monoclinic Mn₂Au₅ in C2/m, No. 12, (100) surface plane, d_slab = 9.0 Å
functional: DFT-PBEsol
density of states within about 0.2 eV of the Fermi energy: 0.440 states/eV per atom
spin polarisation near the Fermi level: -30.48 %
largest local magnetic moment (spin contribution): 3.992 Bohr magnetons

Co3Ag in Pm-3m
functional: DFT-PBEsol
B_0: 189 GPa

tetragonal ordered CdSe₀.₄Te₀.₆ in I-4m2, No. 119, (100) surface plane, d_slab = 4.5 Å
functional: PBEsol+D3
valence band maximum below the vacuum level: 5.46 eV

orthorhombic TiNiGeV in Pmn2₁, No. 31
functional: optB86b-vdW
density of states within about 0.2 eV of the Fermi energy: 1.060 states/eV per atom

MoSSe in Pnma, neutral S vacancy, 24-atom cell, from the pure elements
functional: r2SCAN+D3(BJ)
formation energy: 3.58 eV

ReTe2 in Pa-3, (001) surface, 6.5 Å film
functional: optB88-vdW
remark: doubtful: it includes the strain energy of another functional's geometry
E_surf: 0.43 J/m2

monoclinic Si₂CO₆ in C2, No. 5
functional: HSE06+D3(BJ)-ATM
calculated width of the largest electronic gap close to E_F: 8.252 eV
calculated energy gap between occupied and unoccupied states: 8.252 eV

orthorhombic TaV in Cmmm, No. 65, (100) surface plane, d_slab = 6.4 Å
functional: DFT-PBE
E_surf: 2.58 J/m2

H2CdO2 in P-3m1, sheet, 3 layers
functional: PBEsol+D3(BJ)
conduction-band effective mass: 0.28 mₑ

monoclinic Hf₂TiSnS₈ in P2/m, No. 10
functional: PBE+D3(BJ)
mean interlayer distance: 5.742 Å

tetragonal CoCuAl₂ in P4/mmm, No. 123, neutral copper antisite on the cobalt site, 32 atoms/cell
functional: DFT-PBEsol
density of states within about 0.4 eV of the Fermi energy: 0.398 states/eV per atom

NiAg in R-3m
functional: DFT-PBEsol
mean atomic volume: 13.5 Å3/atom

trigonal Cd₄Hg₂SSe₅ in P3m1, No. 156, tellurium-on-selenium substitution (site 5 of 5), 1-in-15 replacement
functional: DFT (r2SCAN)
energy of substitution: 0.42 eV

La5YO9 in Cm, neutral La vacancy (site 1 of 5), 45-atom cell, from the pure elements
functional: r2SCAN+D3(BJ)
formation energy: 13.70 eV

trigonal Si₃C in P3m1, No. 156
functional: DFT-PBEsol
density of states within about 0.4 eV of the Fermi energy: 0.235 states/eV per atom

1T-vanadium(IV) sulfide in P-3m1, No. 164, two-dimensional (2D) nanosheet, layer count 1
functional: r2SCAN+D3(BJ)
average nearest-neighbor distance: 2.339 Å
geometric thickness (center to center of the outermost atoms): 2.901 Å
a: 3.178 Å